Calculated properties

When Sc on Al's site next to a vacancy of N in wurtzite AlN (P63mc) (charge -2, spin 1/2, about C1 symmetry, nucleus: N with 4 Al at 1.85 to 1.98 Å, 3.55 Å from the atom with the most spin) is calculated with r2SCAN on HSE06 geometries, the ¹⁴N quadrupole coupling constant e²qQ/h is -0.28 MHz and the spin-up minus spin-down electron count in the atom's Voronoi cell is 0.051 electrons.